trigonal potassium scandium double tungstate (KScW2O8) (P-3m1); hybrid DFT (HSE06); calculated lowest direct bandgap: 5.88 eV; mass density: 4.47 g/cm³; energy above the convex hull of competing phases: -13 meV/atom
tetragonal UNi2B2C (I4/mmm); DFT (r2SCAN); atomic volume: 10.8 A^3/atom